DFT results

[GGA-PBEsol] monoclinic PtPdNi2Si4 (Pm), ε_biax = +1.6% in the (001) plane, all other strains zero: density of states within about 0.2 eV of the Fermi level = 0.262 states/eV per atom, energy relative to the unstrained cell = 8.454 meV/atom, mean in-plane stress, positive in tension = 6.127 GPa
[LDA] cubic Ag2NiSn (Fm-3m): density of states within about 0.2 eV of the Fermi level = 0.563 states/eV per atom, mean Fermi velocity = 5.644 10⁵ m/s
[vdW-DF] monoclinic SnHgSeTe (Pm), under biaxial strain of -1.6% in the (100) plane (remark: doubtful: the k-mesh, or the interpolation on it, may be too coarse): density of states within about 0.2 eV of the Fermi level = 0.337 states/eV per atom
[LDA] ordered MnSe0.75Te0.25, 2D sheet: density of states within about 0.2 eV of the Fermi level = 0.604 states/eV per atom, spin polarisation near the Fermi level = 27.27 %, largest spin moment on one atom = 1.408 μB
[PW91] antiperovskite MgCo3C (remark: doubtful): density of states within about 0.2 eV of the Fermi level = 0.692 states/eV per atom, spin polarisation near the Fermi level = -59.78 %
[r²SCAN] hexagonal MoVSe4 (P-6m2): density of states within about 0.2 eV of the Fermi level = 0.083 states/eV per atom, spin polarisation near the Fermi level = -42.65 %, largest spin moment on one atom = 1.092 μB
[rev-vdW-DF2] hexagonal ReAsF (P-6m2), at 1.5 GPa (remark: doubtful: the cell isn't fully relaxed): density of states within about 0.2 eV of the Fermi level = 0.693 states/eV per atom
[GGA-PBE] hexagonal BaVSe3: density of states within about 0.2 eV of the Fermi level = 0.769 states/eV per atom, spin polarisation near the Fermi level = 69.68 %, largest spin moment on one atom = 1.034 μB
[LDA] tetragonal ordered Sn0.25Ge0.75 (P-4m2): density of states within about 0.2 eV of the Fermi level = 0.055 states/eV per atom
[GGA-PBEsol] cubic Sr2SnFeO6 (Fm-3m): density of states within about 0.2 eV of the Fermi level = 0.447 states/eV per atom, spin polarisation near the Fermi level = -61.05 %, largest spin moment on one atom = 2.805 μB
[GGA-PBE] trigonal Zr2NbN3 (P-3m1): density of states within about 0.2 eV of the Fermi level = 0.369 states/eV per atom
[GGA-PBE] orthorhombic Hf2Ti7 (Amm2): density of states within about 0.2 eV of the Fermi level = 0.932 states/eV per atom
[GGA-PBE] orthorhombic Hf3AlN (Cmcm), under biaxial strain of +2.25% in the (001) plane: density of states within about 0.2 eV of the Fermi level = 0.490 states/eV per atom, energy relative to the unstrained cell = 13.86 meV/atom, mean in-plane stress, positive in tension = 5.731 GPa
[optB86b-vdW] HfZr4CN4 (R3m): density of states within about 0.2 eV of the Fermi level = 0.317 states/eV per atom
[revPBE] tetragonal Ag2MnSnS4 (I-42m), under biaxial strain of -2% in the (001) plane (remark: doubtful): density of states within about 0.2 eV of the Fermi level = 0.068 states/eV per atom, spin polarisation near the Fermi level = 20.28 %
[GGA-PBEsol] monoclinic Ir2Ni2SiGe3 (Pm), under biaxial strain of +2% in the (001) plane: density of states within about 0.2 eV of the Fermi level = 0.311 states/eV per atom, energy relative to the unstrained cell = 9.318 meV/atom, mean in-plane stress, positive in tension = 5.316 GPa